Computed values

[PBEsol on r2SCAN geometries] nickel monoaluminide (#221), Bi impurity, chemical potentials bounded by the elemental phases or spontaneous vacancy formation, competing compounds not considered (remark: the same calculation in r2SCAN missed its lab check; may not be converged with the cell's size; this route is in doubt): equilibrium activation energy for diffusion by the Ni vacancy mechanism, relative to its most stable site (Ni-rich limit) = 6.08 eV, equilibrium activation energy for diffusion by the Ni vacancy mechanism, relative to its most stable site (Al-rich limit) = 2.73 eV
[PBE0-D3(BJ)/SMD//B3LYP-D4] aqueous-phase hydrolysis of the Ge-O linkage by water in the Ge(OH)3-OGe(OH)3 cluster representing GeO2, in neat water with 6 additional explicit waters, associative route (remark: this method missed its lab check; the change with temperature is unreliable): base-10 logarithm of the per-bond Eyring rate (s⁻¹) in neat water at 80 °C = 6.1, base-10 logarithm of the per-bond Eyring rate (s⁻¹) in neat water at 160 °C = 5.0
[r2SCAN+rVV10] amorphous InGaZnO4 with 6.9 OH/nm², band of the Ga-O stretch of O bonded to Ga and Si (mixed with the Si-O stretch of O bonded to Ga and Si; 2 modes per cell) at the reacting site after the step O-H* + O-SiH3* → (O)2SiH2* + H2 (earlier: SiH3(NiPr2) binds at O-H and loses NiPr2 as HNiPr2), simulation cell of 1.2 nm² (remark: such values missed their lab check in r2SCAN+rVV10; one small patch, and a learned potential made the glass; the product may have lower forms): ω_harm (intensity-weighted mean) = 553 cm-1, harmonic frequency of the deuterated isotopologue (D replacing H) = 520 cm-1
[HISS] Si dangling bond (backed by three O) with As in place of the Si near the interface of SiO2 on Si0.75Ge0.25(001) strained to Si, 3.6 Å deep in a-SiO2, measured from interface 2 (remark: one site in one model; shallow levels aren't counted): stable charge state across the Si0.75Ge0.25 band gap = 0.00 e
[RPBE//rev-vdW-DF2] Zr(CH3)Cp2 adsorbed on Al-terminated D023-ZrAl3(110) (remark: the same calculation in rev-vdW-DF2 missed its lab check): E_form (ref. Zr(s), CH4(g), H2(g)) = 11.79 eV
[r2SCAN ΔSCF on r2SCAN+rVV10 geometries] fluorinated monoclinic HfO2(-111) with a surface F density of 18.3 × 10¹⁴ cm⁻², Al atom (in CH3Al; bonded to C, and to 3 F of the surface) of reacted AlHMe2 (split into CH3Al (on F) and CH4 (with no bond to the surface)), θ = 0.76 nm⁻² (remark: not checked against measurements; the surface is metastable, as it has a lower form; other products may be lower): core-level Al 2p3/2 binding-energy shift (relative to Al bonded to H and 2 C in gaseous AlHMe2) = 2.65 eV, initial-state part of the Al 2p3/2 shift (relative to Al bonded to H and 2 C in gaseous AlHMe2) = 3.43 eV, final-state (screening) part of the Al 2p3/2 shift (relative to Al bonded to H and 2 C in gaseous AlHMe2) = -0.78 eV
[transition-state theory on RPBE//r2SCAN+rVV10] clean (110) surface of Cu, reaction N2H4 → NHNH2* + H* (dissociative adsorption), surface supercell of 1.08 nm² (remark: r2SCAN+rVV10 missed its lab check on barriers): log10 r (r in s⁻¹ per free site), from the gas phase at 1 Torr and 300 °C = -3.8, log10 r (r in s⁻¹ per free site), from the gas phase at 1 Torr and 400 °C = -3.0, log10[k(100 °C)/s⁻¹], starting from the adsorbed state = -0.1, log10[k(200 °C)/s⁻¹], starting from the adsorbed state = 2.6, log10[k(300 °C)/s⁻¹], starting from the adsorbed state = 4.5, log10[k(400 °C)/s⁻¹], starting from the adsorbed state = 5.8
[r2SCAN+rVV10] layered hexagonal GaN doped with 33.3 cat% Gd, held flat, on a wurtzite-phase (0001) template at +2% epitaxial strain, single quasirandom Ga32Gd16N48 supercell (remark: not checked against measurements): relative energy (wurtzite film = 0) = 282.7 meV per formula unit
[r2SCAN+rVV10] wurtzite AlN with Zn on 16.7% of the cation sites and Si on 16.7% of the cation sites, (0001) film at +2% biaxial strain, one quasi-random Al32Zn8Si8N48 cell, lowest unconstrained path found for polarization reversal in 48 formula units: volume per cation site (TS) = 21.60 Å^3, c/a at the transition state = 1.581, calculated band-gap energy (at the transition state) = 2.81 eV
[HISS] a regular Ge-Ge bond near the interface of nitrided GeO2 on Ge(001), 0.1 Å into the amorphous GeO2 from interface 2, at a site bonded to 3 Ge + 1 O (remark: one site in one model; not converged with the cell's size; the same calculation in HSE06 missed its lab check): effective U for charge state -1 = -1.88 eV
[r2SCAN ΔSCF on r2SCAN+rVV10 geometries] clean GaN(10-10), surface Ga atom (bonded to 3 N, and to O of the adsorbate; level with the adsorbate-free surface's top heavy atom) beside intact adsorbed iPrOH, θ = 1.01 nm⁻² (remark: its lab check passed, but had no case like this; at best metastable, as a reacted form is lower): Ga 2p3/2 BE shift from the substrate signal = 0.32 eV, Ga 2p3/2 core-level shift excluding final-state screening, relative to the same line of the substrate = 0.08 eV, final-state contribution to the Ga 2p3/2 core-level shift relative to the substrate peak = 0.24 eV
[PBEsol] α-quartz SiO2(0001) with 9.7 geminal silanols per nm², band of the symmetric Hf-Cl stretch of Cl bonded to Hf (one mode per cell) at the reacting site after the step O-H* + HfCl4 → O-HfCl3* + HCl, simulation cell of 1.4 nm² (remark: such values missed their lab check in r2SCAN+rVV10; the product may have lower forms; less sure, as it couples to atoms that were held): ω_harm = 356 cm-1